Computed values

With optB88-vdW//rev-vdW-DF2, we obtain for Mo(CH₃)Cl₄* → MoCl₄* + CH₃* on Mo(321) (remark: the same calculation in rev-vdW-DF2 missed its lab check; only an estimate, as no saddle converged) an activation barrier relative to the adsorbed reactant of 0.31 eV.

Calculations on the surface reaction C₂H₄_ads → CH₂CH_ads + H_ads on Rh(111) with 4.0 × 10¹⁴ cm⁻² of preadsorbed C (periodic surface cell of 1.01 square nanometres) with r2SCAN+rVV10//rev-vdW-DF2 (remark: the same calculation in rev-vdW-DF2 missed its lab check on clean surfaces' barriers; the slab's lower magnetic state isn't used) yield an activation barrier relative to the adsorbed reactant of 0.57 eV, an activation energy of the reverse reaction from the separately adsorbed products of 0.45 eV and a transition-state energy relative to that on the clean surface, both referenced to the gas phase of 0.31 eV.

Calculations on the reaction CH2CHCCH* → CH2CHCC* + H* on Cu(111) with RPBE//rev-vdW-DF2 yield an activation barrier relative to the adsorbed reactant of 1.36 eV and a transition-state level on the energy profile, with the gas-phase reactant as zero of 0.94 eV.

With rev-vdW-DF2, we obtain for the reaction CH3* → CH2* + H* on Co(0001) (remark: this method missed its lab check) an activation barrier relative to the adsorbed reactant of 0.65 eV.

Calculations on the reaction AlCpCl* → AlCl* + (Cp)* on Al/Co-terminated CoAl(110) with RPBE//rev-vdW-DF2 yield an activation barrier relative to the adsorbed reactant of 0.35 eV.

Calculations on the splitting of surface-bound Mo(NH)(OH)Cl₂ into surface-bound Mo(NH)(OH)Cl and one chlorine adatom on the (001) face of beta-Mo₂N terminated by molybdenum and nitrogen with optB88-vdW//rev-vdW-DF2 (remark: the same calculation in rev-vdW-DF2 missed its lab check; the program warned about an electronic state) yield an activation barrier relative to the adsorbed reactant of 0.67 eV.

Calculations on the reaction Ru(C2H4)Cp(CO)2* → RuCp(CO)2* + C2H4* on Ru(10-15) with optB88-vdW//rev-vdW-DF2 (remark: the same calculation in rev-vdW-DF2 missed its lab check; the saddle is mainly another motion than the bond's breaking) yield an activation barrier relative to the adsorbed reactant of 0.03 eV.

With rev-vdW-DF2, we obtain for ligand dissociation on N/Ti-terminated TiN(100) (*Ti(cyclo[CCHCHCHCH])Cl₃ → *TiCl₃ + *cyclo[CCHCHCHCH]) (remark: this method missed its lab check; close to its periodic image, so may depend on the cell's size) an activation barrier relative to the adsorbed reactant of 1.99 eV.

With optB88-vdW//rev-vdW-DF2, we obtain for the dissociation of adsorbed cyclo[CH(O)CHCHCHCHCH] into adsorbed C₆H₆ and O on the Ir(211) surface (remark: the same calculation in rev-vdW-DF2 missed its lab check) an activation barrier relative to the adsorbed reactant of 0.95 eV.

Calculations on loss of one Cl atom from adsorbed TiCl₂ to the surface, forming TiCl* and Cl*, on Si-terminated TiSi₂ (C54) (111) with rev-vdW-DF2 (remark: this method missed its lab check) yield an activation barrier relative to the adsorbed reactant of 0.42 eV.

Calculations on the reaction HCN* → CH* + N* on Hf/N-terminated HfN(100) with optB88-vdW//rev-vdW-DF2 (remark: the same calculation in rev-vdW-DF2 missed its lab check; the program warned about an electronic state; a much lower path may exist) yield an activation barrier relative to the adsorbed reactant of 2.55 eV and a transition-state level on the energy profile, with the gas-phase reactant as zero of 0.62 eV.

With rev-vdW-DF2, we obtain for the loss of one H atom from adsorbed CH₃CNCH₃ to the Al/Sc-terminated Al₃Sc(111) surface, leaving CH₃NCCH₂* and H* (remark: this method missed its lab check) an activation barrier relative to the adsorbed reactant of 0.82 eV.

Calculations on the reaction AlCpI2* → AlCpI* + I* on Al-terminated θ-CuAl2(001) with optB88-vdW//rev-vdW-DF2 (remark: the same calculation in rev-vdW-DF2 missed its lab check; an adsorbate has partly split; the top lies below the separated reactants or products) yield an activation barrier relative to the adsorbed reactant of 0.19 eV.

Calculations on the reaction NiCp2* → Ni(Cp)* + (Cp)* on Ni-terminated δ-Ni2Si(100) (axes b < a < c) precovered with 6.4 CH3 per nm² (periodic surface cell of 1.57 square nanometres) with rev-vdW-DF2 (remark: this method missed its lab check on clean surfaces' barriers; a lower path may have been missed; DFT didn't follow the whole path) yield an activation barrier relative to the adsorbed reactant of 1.67 eV and a transition-state level on the energy profile, with the gas-phase reactant as zero of 0.74 eV.

Calculations on the reaction cyclo[CCCCHCH]* → CCHCHCC* on Al/Ir-terminated IrAl(110) with rev-vdW-DF2 (remark: this method missed its lab check) yield an activation barrier relative to the adsorbed reactant of 0.83 eV.

Calculations on the bond scission of adsorbed CH₂NH₂ that gives CH₂* and NH₂* on the Al-terminated (110) surface of Al₃Ti with RPBE//rev-vdW-DF2 yield an activation barrier relative to the adsorbed reactant of 1.46 eV.